Computed values

Task: estimate the r²SCAN result for Sc5SiO5 [C2/m].
Answer: 3d-projected electron count per Sc site in the occupied bands 1.5, occupied Sc 3d band center relative to the Fermi level -4.20 eV, 3p-projected electron count per Si site in the occupied bands 3.3, occupied Si 3p band center relative to the Fermi level -2.42 eV, 2p-projected electron count per O site in the occupied bands 5.0 and occupied O 2p band center relative to the Fermi level -5.46 eV